{"formula": "TeO2", "sg": "Pnma", "xc": "HSE06 hybrid DFT", "computed band gap [eV]": 4.26, "expt.": "TeO2 (amorphous): optical gap 3.44 eV"}
{"formula": "Ba4TiTa3O12", "sg": "P4/mmm", "xc": "GGA-PBEsol", "energy of formation [eV per atom]": -3.08}
{"formula": "(11-2) Cd6BeNiCr16S32 surface", "sg": "Cm", "xc": "r2SCAN meta-GGA", "remark": "may be polar", "surface energy [J/m²]": 0.96}
{"formula": "Y3AlSb4", "sg": "Pnma", "xc": "r2SCAN+rVV10", "density [g/cm³]": 5.60, "energy above competing phases [meV/atom]": 166, "cohesive energy [eV/atom]": 4.44, "states at Fermi level [per eV per atom]": 0.05}